Simulation summary

PBEsol run on SrCa8Pd6 in R-3 finished: DOS within ~0.4 eV of EF = 0.449 states/eV per atom